According to HSE03, L12 Rh₃Zr (+1.2% (111) biaxial strain) (remark: without LO-TO splitting) has a highest phonon wavenumber at q = 0 (without LO–TO splitting) of 214 cm^-1.

According to PET-MAD-S 1.6 (machine-learned potential), tetragonal Cu₃Ir (I4/mmm, No. 139) has a wavenumber of the lowest-lying optical phonon at the Brillouin zone centre (negative if imaginary) of 140.0 cm^-1.